{"formula": "a single Mo adatom on Al(111) with Pb in a quarter of its top layer", "xc": "r2SCAN+rVV10", "remark": "functionals disagree on its spin; the added element's arrangement is assumed", "closest Al separation at the diffusion saddle point (lowest-barrier hop) [Å]": 2.33, "height h at the TS of the most favorable hop, above the top atom of the clean surface [Å]": 0.25, "Hirshfeld spin moment (absolute value) of the diffusing adatom at the top of the lowest hopping barrier [μ_B]": 1.39}